Q: What does r2SCAN+U give for the (01-12) surface of Fe2(SO4)3 (space group R-3) (ending in half a plane of O over O)?
A: The surface energy per unit area is 0.42 J m⁻².

Task: estimate the r2SCAN result for the zinc fluorogermanate (0001) surface (space group R-3) (terminated by half a plane of Zn, with 3 F beneath).
Answer: surface energy per unit area 0.65 J m⁻²